Calculated properties

KVO2(SO4) (P212121, No. 19), absolute temperature 300 K / DFT (r2SCAN) / percent 4-phonon contribution to τ⁻¹ of heat-carrying phonons 9 / percent of lattice heat conduction due to interband phonon tunneling 30
Ta3Nb2Au (P4/mmm) / DFT (r2SCAN) / Au quadrupolar coupling magnitude 227 MHz / highest zero-field quadrupole resonance frequency of the Au nuclei 114 MHz
Nb2FePt (P4/mmm) / r²SCAN with spin–orbit coupling / orbital magnetic moment of niobium with spins along c -0.010 μ_B / orbital magnetic moment of iron with spins along c 0.051 μ_B / orbital moment per Pt atom (M ∥ a) 0.023 μ_B
Ge/Si0.65625Ge0.21875Sn0.125 heterojunction (substrate: Ge(001)) / HSE06 with spin–orbit coupling (remark: the electron barrier from the first layer into the second missed its lab check) / electron barrier from Ge into Si0.65625Ge0.21875Sn0.125 -0.243 eV